Simulation summary

At the r2SCAN meta-GGA level, Mn9Ga5Al2 (space group No. 123) shows a net magnetic moment of 0.0 μB/atom.

According to r2SCAN meta-GGA, AgNbO4 (space group No. 71) has a net magnetic moment of 0.0 μB/atom.

According to r2SCAN meta-GGA, K3CoTa4Si2O17 (space group No. 12) has a volume of 11 Å³/atom.

According to r2SCAN meta-GGA, Ni3Fe5AlCr3O15N (space group No. 8) has a formation energy of -1.8 eV/atom.

At the r2SCAN meta-GGA level, Fe2Al5Ge3 (space group No. 1) shows a largest atomic moment of 1.67 μB, a magnetisation of 0.00 T, a size of the spin polarisation at Fermi level of 0.00 % and a lead of parallel spins over the best other order of -28.8 meV per magnetic atom.

At the r2SCAN meta-GGA level, Ba2V2Se5 (space group No. 139) shows a formation energy of -1.3 eV/atom.

At the r2SCAN meta-GGA level, FeCoAs (space group No. 216) shows a shear modulus of 63 GPa and a Young's modulus of 169 GPa.

According to r²SCAN+rVV10, Zn2TeS (space group No. 31) has a net magnetic moment of 0.0 μB/atom.

According to r2SCAN meta-GGA, CaC2As2 (space group No. 2) has a largest atomic moment of 0.20 μB, a magnetisation of 0.00 T, a size of the spin polarisation at Fermi level of 0.00 % and a lead of parallel spins over the best other order of -9 meV per magnetic atom.

At the r2SCAN meta-GGA level, Ca2NiAg (space group No. 12) shows a formation energy of -0.2 eV/atom.

At the r²SCAN+rVV10 level, Sn2MoTe5 (space group No. 2) shows a density of 6.65 g/cm³, an energy above competing phases of 25 meV/atom, a cohesive energy of 3.42 eV/atom and a states at Fermi level of 0.39 per eV per atom.

According to r2SCAN meta-GGA, Ga5C (space group No. 5) has a net magnetic moment of 0.0 μB/atom.

According to diffusion Monte Carlo on cohesion (with LDA's fixed nodes), β-Mg3As2 (space group P-3m1) has a cohesive energy by diffusion Monte Carlo of 2.84 eV per atom.

According to r²SCAN+rVV10, GeSbAsSe5 (space group No. 34) has a net magnetic moment of 0.0 μB/atom.

According to r²SCAN+U, Co2IrO4 (space group No. 58) has a density of 7.94 g/cm³ and an energy above competing phases of 54 meV/atom.

According to r²SCAN+rVV10, SiSe3 (space group No. 14) has a calculated band gap of 1.9 eV.

According to r²SCAN+U, CrTc2O2F7 (space group C2/c) has a bulk modulus of 39 GPa.

At the r²SCAN+U level, GdNi3O6 (space group No. 12) (remark: the magnetic order is undecided) shows a net magnetic moment of 0.0 μB/atom.

At the r2SCAN meta-GGA level, BaGa2GeTe5 (space group No. 82) shows a volume of 39 Å³/atom.

According to r²SCAN+rVV10, CoGaNbS4 (space group No. 6) has a density of 4.34 g/cm³, an energy above competing phases of 46 meV/atom and a cohesive energy of 4.78 eV/atom.

According to r2SCAN meta-GGA, Fe5Co3Ni2 (space group P4/mmm) has a largest atomic moment of 3.10 μB, a magnetisation of 2.25 T, a size of the spin polarisation at Fermi level of 68 % and a lead of parallel spins over the best other order of 24 meV per magnetic atom.

At the HSE06 hybrid DFT level, NiScRhO5 (space group No. 9) shows a formation energy of -1.7 eV/atom.

According to r²SCAN+rVV10, PdZrF8 (space group No. 123) (remark: the magnetic order is undecided) has a largest atomic moment of 1.13 μB, a magnetisation of 0.18 T, a size of the spin polarisation at Fermi level of 100 % and a lead of parallel spins over the best other order of 0.0 meV per magnetic atom.

At the r2SCAN meta-GGA level, KIn3(1 0 0) (space group No. 119) shows a surface energy of 0.4 J/m2.